DFT results

r2SCAN+rVV10 with HSE06 band edges predicts that tetragonal AgAlSe2 (101) deposited on triclinic In4Sn3O12 (001) has a barrier height for holes going from the film to the substrate of 2.41 eV and a barrier height for electrons going from the substrate to the film of 1.94 eV.
r2SCAN+rVV10 gives Pnma GaO2H(100) on Pnma CaTiO3(100) an interface separation energy of 1.33 J m-2, a shortest film–substrate distance of 1.68 Å and an interfacial dipole of 0.995 eV.
r²SCAN predicts that a-SiO2/a-HfO2 (La oxide layer) (remark: a learned potential made the glass) has an added thickness of 2.96 Å and a per-cation energy referenced to the corresponding crystalline oxide of -0.531 eV.
r²SCAN gives Ir3Ti on top of a-ZrO2 (remark: a learned potential made the glass) a metal work function after separation from the dielectric of 4.35 eV and an unrelaxed interfacial separation energy per unit area of 2.54 J m-2.